Computed values

compound; space group; method; remark; alloy formation enthalpy from the C2/m parent compounds LaAgW2O8 and YAgW2O8 [meV/atom]
LaYAg2W4O16; C2; DFT (PBE); doubtful: it includes the strain energy of another functional's geometry; 5.072